polar orthorhombic (Pca21) ZrO2 with La on 3.12% of the cation sites, Y on 3.12% of the cation sites and compensating vacancies on 1.56% of the O sites, stress-free, one quasi-random Zr30LaYO63 cell, uniform polarization reversal through the tetragonal structure by LDA (remark: not checked against measurements) => switching barrier 33.3 meV per formula unit, energy of the reversed state relative to the start, with the dopants left in place 24.9 meV per formula unit, spontaneous polarization (half the charge switched along c) 49.5 μC/cm²
ZnInGaO4 (R3m), titanium on the gallium site, ordered structure, +1 charge state by PBEsol (remark: its small supercell probably lowers the symmetry) => distance from Ti to O (the 3 nearest O) 1.87 Å, stretching force constant between Ti and O (the 3 nearest O) 12.1 eV/Å², distance from Ti to O (the 4th nearest O) 1.96 Å, stretching force constant between Ti and O (the 4th nearest O) 4.5 eV/Å², distance from Ti to O (the 5th nearest O) 1.98 Å, stretching force constant between Ti and O (the 5th nearest O) 4.3 eV/Å²
bare NiAl(110) surface, C atom (in C5CrO5; bonded to O and Cr; one of 4 alike) of reacted Cr(CO)6 (split into C5CrO5 (on Al and Ni) and CO (on Ni)), surface coverage 1.08 nm⁻² by r2SCAN ΔSCF on r2SCAN+rVV10 geometries (remark: not checked against measurements; other products may be lower) => core-level C 1s binding-energy shift (relative to C bonded to O and Cr in gaseous Cr(CO)6, after adding the adsorbate-free surface's work function) -3.02 eV, initial-state part of the C 1s shift (relative to C bonded to O and Cr in gaseous Cr(CO)6, after adding the adsorbate-free surface's work function) -0.53 eV, final-state (screening) part of the C 1s shift (relative to C bonded to O and Cr in gaseous Cr(CO)6, after adding the adsorbate-free surface's work function) -2.49 eV
fluorinated monoclinic HfO2(-111), with 18.3 F per nm², ligand transfer F* + SiHCl(CH3)2 → Cl* + SiHF(CH3)2, which hands Cl to a top Hf atom (originally bonded to 5 F and 3 O), 1.31 nm² cell by r2SCAN+rVV10 (remark: the starting site has a lower form; the surface is metastable, as it has a lower form) => zero-point correction to the activation barrier (from the adsorbed state) -0.02 eV, zero-point correction to the transition-state energy (relative to the separated reactants) 0.03 eV, zero-point correction to the adsorption energy before reaction 0.04 eV
rock-salt TiC, H_i migration, path: the lowest for long-range travel by RPBE (remark: not checked against measurements) => migration barrier 0.50 eV, migration volume (positive if pressure raises the barrier) -1.2 Å³, slope of the migration barrier with tensile biaxial strain in the (001) plane 28 meV/%, slope of the migration barrier with tensile strain under uniaxial stress along [100] 11 meV/%
gas-phase reaction CH3CH2SH + Si(O)(OSiH3)3 → CH3CHSH + Si(OH)(OSiH3)3, second reactant: a molecular model of a non-bridging oxygen, which is an Si-O radical; surface modeled: silica by ωB97M-V//ωB97X-D3(BJ) (remark: not checked against measurements) => reaction enthalpy at 298 K -117.2 kJ/mol, Gibbs energy of reaction at 100 °C and 1 bar -118.5 kJ/mol, Gibbs energy of reaction at 200 °C and 1 bar -119.4 kJ/mol, Gibbs energy of reaction at 300 °C and 1 bar -120.5 kJ/mol, Gibbs energy of reaction at 400 °C and 1 bar -121.8 kJ/mol
indium zinc oxide (amorphous, 2 In per 1 Zn), O atom (bonded to 2 In and 2 Zn; 3.61 Å from the defect) at interstitial H (charge +1; as a hydroxyl; nearest metals Zn at 2.7 Å, In at 2.7 Å, In at 2.9 Å, Zn at 3.0 Å and In at 3.2 Å) by HSE06 on r2SCAN geometries (remark: such values missed their lab check; a learned potential made the glass) => quadrupole coupling C_Q of ¹⁷O -3.47 MHz
Si(111) capped by a monolayer of F, one on each topmost Si, etch step (*Si)3Si• + SF4(g) → (*Si)3SiF + SF3(g) (the dangling bond taking F from SF4), 1.15 nm² supercell by HSE06-D3(BJ)//r2SCAN+rVV10 with a ωB97M-V cluster correction (remark: not checked against measurements) => adsorption energy before reaction (negative if bound) -0.29 eV, reaction energy (from the separated reactants to the separated products) -1.61 eV, reaction energy (from the separated reactants to the adsorbed products, before desorption) -1.76 eV, desorption energy of the gaseous product 0.15 eV
B–O bond cleavage in the borosilicate glass cluster model [B(OH)F2-OSiH3]⁻ by HF2⁻ in aqueous solution, reactants plus 3 explicit H2O, etchant conc. 1 M, dissociative mechanism by r2SCAN-D4/SMD//B3LYP-D4 (remark: this method missed its lab check; continuum solvation is poor at so high a charge) => Gibbs energy of the reactant complex relative to the separated reactants (25 °C) 16.1 kJ/mol, Gibbs energy of the intermediate relative to the separated reactants (with the bond broken and nothing in its place, 25 °C) 73.4 kJ/mol, Gibbs energy of the product complex relative to the separated reactants (25 °C) 3.6 kJ/mol
gas-phase dissociation SbEt3 → SbEt2 + C2H5 by ωB97M-V//ωB97X-D3(BJ) (remark: not checked against measurements) => bond dissociation energy at 0 K 2.37 eV
gas-phase reaction SiMe2F2 → SiMeF2 + Me by ωB97M(2)//PBE0-D3(BJ) => bond dissociation enthalpy at 298 K 415.1 kJ/mol
the gas-phase reaction Al(CH3O)I2 → AlI2 + CH3O by RPBE//PBE0-D3(BJ) (remark: not checked against measurements) => reaction enthalpy at 298 K 385.4 kJ/mol
intermediate in the aqueous oxidation of the Si-Si bond of SiH(SiH3)2-SiH3 (a cluster model of silicon) by H2O2 with HF, 3 further explicit waters, etchant at 1 mol/L, its parts already together, multistep oxidation; at this point: with the bond whole by B3LYP-D4/C-PCM => Si-Si distance (bond to the leaving group) 2.365 Å
α-AlF3(01-12) with one added AlF3 unit, reaction Al* + 3 F* + SiBr4(g) → AlF2Br(g) + SiFBr3(g) at the added Al atom (originally bonded to 5 F), 1.92 nm² cell by RPBE//r2SCAN+rVV10 (remark: r2SCAN+rVV10 missed its lab check on which materials etch) => overall reaction energy per atom removed 1.55 eV
Cu self-adatom on Cu(100) with 25 at.% Au in the outermost layer by RPBE (remark: the same calculation in r2SCAN+rVV10 missed its lab check on metal adatoms; the added element's arrangement is assumed) => adsorption energy from the free atom (negative if bound) -2.385 eV
2×1-reconstructed Ge(100) with both atoms of each dimer terminated by one H apiece, reaction Ge-H* + SiH3Cl → Ge-SiH2Cl* + H2, 1.28 nm² slab cell, gas phase at 10 Pa by transition-state theory on optB88-vdW//r2SCAN+rVV10 (remark: r2SCAN+rVV10 missed its lab check on sticking probabilities; with estimated vibrations) => log10 of the rate constant of the reaction from the adsorbed state in s⁻¹ (250 °C) -6.0